Within r²SCAN, a substitutional Cl impurity at the S site paired with a substitutional Se impurity at the S site in 2H-MoS2 (2H polytype, at the measured lattice, charge +1) (remark: such values missed their lab check, which had only other elements) is found to have an initial-state contribution to the Mo 3d XPS binding-energy shift from the pristine crystal, averaged over 3 atoms 1.9 Å from the defect centre of 0.58 eV, an initial-state contribution to the S 2p XPS binding-energy shift from the pristine crystal, averaged over 6 atoms 3.5 Å from the defect centre of 0.46 eV and an initial-state contribution to the S 2p XPS binding-energy shift from the pristine crystal, averaged over 5 atoms 3.6 Å from the defect centre of 0.42 eV.